Simulation summary

Task: estimate the transition-state theory on r²SCAN+rVV10 result for tetrakis(dimethylamido)hafnium adsorbed on a full inhibitor layer of trichloro(propyl)silane (bound by Si(nPr)Cl3 → SiC3H7* + 3 Cl*; 1.3 per nm²) on bare W(110) (1.48 nm² cell, gas at 10 Pa) (remark: not checked against measurements; the inhibitors move aside, over an unknown barrier; with estimated vibrations).
Answer: log10(θ) at adsorption-desorption equilibrium for the intact molecule, 250 °C, reactions ignored -3.8